Simulation summary

Task: estimate the rev-vdW-DF2 result for Nb_2 on bare Ge(100)-p(2×2) featuring buckled surface dimers, no passivation (lowest form found, unreacted with the surface) (remark: the same calculation in r2SCAN+rVV10 missed its lab check; may include a change of the surface itself; rests on an intact structure that is metastable against reacting with the surface; the program warned about an electronic state).
Answer: cohesive energy per atom of the adsorbed cluster, including its bonding to the surface, vs. free atoms (positive = bound) 5.98 eV

Q: What does HSE06+D3(BJ)//r2SCAN+rVV10 give for a 2-atom Nb cluster on bare InP(110) (lowest form found, including any reaction with the surface) (remark: the same calculation in r2SCAN+rVV10 missed its lab check; an atom lies within the surface; the lowest form lies wholly beneath the top layer; it reacts with the surface, and a lower structure may well be missing)?
A: The cohesive energy per atom of the adsorbed cluster, including its bonding to the surface, vs. free atoms (positive = bound) is 6.03 eV.